First-principles data

When Hf₃MoC₄ (Cmmm, no. 65) is calculated with r2SCAN+rVV10, the formation enthalpy is -0.89 eV per atom.

When h-TiAl₂ (-3% (100) biaxial strain, out-of-plane dimension fixed) is calculated with HSE06 hybrid DFT, the computed electronic band gap is 0.00 eV.

When BaSiClF₅ (I4mm, no. 107) is calculated with AM05, the atomic volume is 21.5 Å³ per atom.

When GeS (P4/nmm, no. 129) is calculated with rVV10, the lattice parameter a is 3.916 angstrom, the c-axis length is 5.604 angstrom, the mass per unit volume is 4.047 g/cm3 and the mean nearest-neighbour distance is 2.522 angstrom. When GeS (amorphous) is measured, the density is 3.31 g/cm³ (red-brown form, specific gravity).

We ran AM05 on CdHg₂Zn₂S₅ (R3m, no. 160) (with the lattice vectors of MgHg₂Zn₂S₅) and found that its computed direct gap Eg,dir is 0.553 eV.

We ran DFT (PBEsol) on Mg₂ScPt₃ (P4/mmm, no. 123) and found that its formation enthalpy is -0.97 eV per atom.

When In2B2P3Sb (R3m) is calculated with PET-MAD-S 1.6 (machine-learned potential) (remark: without LO-TO splitting), the highest phonon wavenumber at q = 0 (without LO–TO splitting) is 739 cm⁻¹.

We ran DFT (PBEsol) on LaMnFePb2 (I-4m2) (remark: not the ground state) and found that its atomic volume is 23.0 Å³ per atom.

We ran r2SCAN meta-GGA on Zn₄SeS₂Te (I4̄, no. 82) (+2% (100) biaxial strain, out-of-plane dimension fixed) and found that its mean nearest-neighbour distance is 2.428 angstrom, its shortest S nearest-neighbour distance is 2.380 angstrom and its d_max from S to its first coordination shell is 2.397 angstrom.

We ran r2SCAN meta-GGA on Mg2Sc6C (Fm-3m) (on the lattice of Mg2Sc6O) and found that its density of states within about 0.2 eV of the Fermi energy is 0.995 states/eV per atom.

We ran DFT-LDA on Ga₄AlAs₄N (P1, no. 1) and found that its atomic volume is 19.3 Å³ per atom.

We ran PET-MAD-S 1.6 (machine-learned potential) on CuPt4 (I4/m) (+1.6% biaxial strain in the (001) plane, other dimensions held) and found that its E_strain is 10.58 meV/atom and its half-trace of the in-plane stress tensor (compression negative) is 6.902 GPa.

We ran r2SCAN meta-GGA on LuBiO3 (R-3) (at 6 GPa) and found that its softest optical mode frequency at q = 0 (negative if unstable) is 113.1 cm⁻¹, its ε∞ (isotropic average) is 5.260, its directionally averaged long-wavelength refractive index is 2.293 and its birefringence (ne − no) is -0.031.

When MgHgO2 (R-3m) is calculated with DFT (PBEsol), the formation enthalpy is -1.60 eV per atom.

We ran HSE06+D3(BJ) on Au₂P₂Se₃S (P1, no. 1) and found that its formation enthalpy is -0.01 eV per atom.

When In₃Ga₂AsSb₄ (R3m, no. 160) (-1.5% axial strain in the [0001] direction) is calculated with DFT-LDA, the E_strain is 1.790 meV/atom and the tension-positive uniaxial stress is -1.275 GPa.